First-principles data

DFT (LDA) predicts that neutral Hᵢ in As₈Ga₇In (Pm, monoclinic) (32-site supercell, all Δμ = 0 relative to the elemental phases) (remark: doubtful: it includes the strain energy of another functional's geometry) has a formation energy of 1.25 eV.

DFT-r2SCAN gives MgNi₆Sc₅ (Immm, orthorhombic) a density of states within about 0.4 eV of the Fermi energy of 0.631 states/eV per atom.

When BaO (Fm-3m) is measured, the ionisation energy is 5 eV (photoemission threshold). BLYP predicts that the (10-10) surface of NiAs-type BaO (P63/mmc) (9.7 Å film) has an ionisation energy of 0.80 eV.

mBJ predicts that LaYBiSc3O9 (Cm) (remark: doubtful) has a harmonic mean of the directional hole effective masses of 3.106 mₑ.

DFT-HSE06 predicts that NbSiY (P4/nmm, tetragonal) has a theoretical energy band gap of 0.00 eV.

PET-MAD-S 1.6 (machine-learned potential) predicts that Sc2In2S (R-3m) has a Hill-averaged shear modulus GH of 24.69 GPa, a modulus of elasticity (Hill average) of 65.69 GPa, a stiffness matrix element C11 of 105.3 GPa, a stiffness matrix element C12 of 23.77 GPa, a stiffness matrix element C13 of 46.39 GPa and a stiffness matrix element C33 of 158.4 GPa.

DFT-HSE06 predicts that NiSi₂Ti₂ (P4/mbm, tetragonal) has a stiffness matrix element C33 of 261.8 GPa, a stiffness matrix element C44 of 139.5 GPa, a Poisson's ratio (Voigt–Reuss–Hill average) of 0.235, a longitudinal wave speed cL in a polycrystal of 7.992 km s⁻¹, a polycrystalline transverse sound velocity of 4.701 km s⁻¹ and a θD from the mean sound velocity of 649.6 K.

DFT-r2SCAN predicts that Ge_C in tetragonal yttrium dicarbide (I4/mmm, tetragonal) (substituted fraction x = 1/16) has a density of states within about 0.4 eV of the Fermi energy of 0.258 states/eV per atom.

DFT-r2SCAN predicts that a (112̄0)-oriented Au₃BiIn₃Sb₂ surface (P3m1, trigonal) (9.3 Å thick film) (remark: doubtful) has a density of states within about 0.2 eV of the Fermi energy of 0.356 states/eV per atom.

N12 gives neutral In_P (site 7 of 7) in Al₄Ga₂InP₇ (Imm2, orthorhombic) (periodic cell with 28 atoms) a theoretical ε(lowest unoccupied) − ε(highest occupied) of 0.000 eV.

rev-vdW-DF2 gives HgMg₂O₃ (C2/m, monoclinic) a volume of 11.4 Å3/atom.

DFT (LDA) gives AlAuCuInTe₄ (C2, monoclinic) (remark: doubtful: it includes the strain energy of another functional's geometry) an energy relative to the composition-weighted average of AuCuIn₂Te₄ and AuCuAl₂Te₄ in their I4̄ forms of 5.930 meV atom⁻¹.

HSE12s predicts that Ca5MnP4 (Cm) (remark: not the ground state) has a net magnetic moment μ of 0.50 μ_B/atom.

DFT (LDA) gives CrSe₆Ta₂ (C2/m, monoclinic) a net magnetic moment μ of 0.27 μ_B/atom.

DFT-PBEsol predicts that In₃PtSn₂Sr₃ (P31m, trigonal) has a density of states within about 0.4 eV of the Fermi energy of 0.410 states/eV per atom.

r2SCAN+rVV10 predicts that a (010)-oriented Cd₄S₃Te surface (Cm, monoclinic) (8.5 Å thick film) has a surface formation energy of 0.42 J/m^2.

r2SCAN+SOC predicts that B₄InSb₅ (Cm, monoclinic) has a density of states within about 0.4 eV of the Fermi energy of 0.088 states/eV per atom.

DFT-PBEsol gives Ni_Ir in H₆IrNaPb (F4̄3m, cubic) (substituted fraction x = 1/4) a substitution energy of 2.31 eV.

DFT-r2SCAN predicts that the (110) surface of Zr2TiNbN4 (P4mm) (8.9 Å film) has a workfunction of 2.43 eV.

MS0 gives a (010)-oriented rubidium tin trichloride surface (Amm2, orthorhombic) (15.2 Å thick film) (remark: doubtful: the cells may differ in a second way, such as a distortion that only some of them made, so their differences needn't come from the stated change) an ionisation energy of 5.31 eV.

DFT-HSE06 gives a (100)-oriented film of Ni₂Sb₂Y (about 9 Å thick, orientation given in the ordered crystal's axes, with palladium in place of the outermost nickel) a theoretical energy band gap of 0.00 eV.

In experiments on undoped Pb3O4 (red lead, P42/mbc), the band gap is 2.14 eV. DD-r2SCANH predicts that Mo_Pb (3-fold site) in minium (lead(II,IV) oxide) (substituted fraction x = 1/12) has a theoretical largest spacing between adjacent energy levels near the Fermi level of 2.430 eV and a theoretical ε(lowest unoccupied) − ε(highest occupied) of 2.430 eV.

DFT-PBEsol gives neutral Biᵢ in Bi₂Rh₂Y (Pmmn, orthorhombic) (periodic cell with 30 atoms) a density of states within about 0.4 eV of the Fermi energy of 0.557 states/eV per atom.

DFT-PBEsol gives a (100)-oriented Co₂InTi₂ surface (P4/mbm, tetragonal) (10.5 Å thick film) a surface formation energy of 2.02 J/m^2.

r2SCAN+SOC predicts that neutral Va_Ga (site 2 of 3) in Ga₃Sr₂ (Cmcm, orthorhombic) (periodic cell with 50 atoms) has a density of states within about 0.4 eV of the Fermi energy of 0.527 states/eV per atom.

optB88-vdW predicts that neutral Va_Pt (next to 4 Nb and 8 Pt) in NbPd₂Pt₅ (I4/mmm, tetragonal) (periodic cell with 32 atoms) has a density of states within about 0.4 eV of the Fermi energy of 0.785 states/eV per atom.

DFT-PBEsol gives Bi_Te (site 1 of 2) in In₂Li₂STe₃ (C2, monoclinic) (substituted fraction x = 1/12) a substitution energy of 1.59 eV.

r2SCAN+SOC predicts that A15 PdTi₃ has a density of states within about 0.4 eV of the Fermi energy of 1.244 states/eV per atom.

DFT-r2SCAN gives a (101̄0)-oriented MgRhY surface (P6̄2m, hexagonal) (6.3 Å thick film) a workfunction of 3.21 eV.

WC predicts that neutral Va_Ru in Ni₆RuZn (P4/mmm, tetragonal) (32-site supercell, all Δμ = 0 relative to the elemental phases) (remark: doubtful: it includes the strain energy of another functional's geometry) has a formation energy of 1.39 eV.

rVV10 predicts that neutral Va_P in antimony phosphide (R3m, rhombohedral) (32-atom supercell, Sb-rich conditions) (remark: doubtful) has a formation energy of 1.46 eV.

DFT-r2SCAN predicts that AgB₂Ba₂O₆ (C2/m, monoclinic) has a length of lattice vector a of 10.60 Å, a lattice constant b of 5.172 Å and a unit-cell parameter c of 6.364 Å.